DFT results

* Ba2SO (Cc): SevenNet-l3i5 (machine-learned potential) energy relative to the Pnnm ordering -11.47 meV per atom